Simulation summary

compound  symmetry  system  theory  remark  result
baddeleyite-type hafnium dioxide  -  C-Sc pair (C(O)–Sc(Hf)), charge +2, spin 1/2, on the O site with 3 Hf at a mean 2.08 Å, about C1 symmetry, nucleus: O with 4 Hf at 2.11 to 2.29 Å, 2.54 Å from the atom with the most spin  HSE06 hybrid DFT  -  isotropic part of the ¹⁷O hyperfine tensor -10.9 MHz; uniaxial hyperfine constant b of the oxygen-17 nucleus (A∥ = a + 2b) -2.89 MHz; ¹⁷O quadrupole coupling constant -1.05 MHz; asymmetry parameter η 0.52; integrated spin magnetization in the atom's Voronoi volume 0.022 electrons; s contribution to the site's PAW-sphere spin magnetisation 0.001 electrons
α-aluminium oxide  R-3c  Si-Zr pair (Si(Al)–Zr(Al)), charge -1, spin 1/2, about C1 symmetry, nucleus: O with 2 Al at 1.73 to 1.74 Å and 1 Zr at 2.10 Å, 2.1 Å from the atom with the most spin  r²SCAN on HSE06 geometries  this charge is never the stable one; in a test radical the isotropic part was over 25% off the all-electron value  isotropic part of the ¹⁷O hyperfine tensor -7.25 MHz; uniaxial hyperfine constant b of the oxygen-17 nucleus (A∥ = a + 2b) -5.53 MHz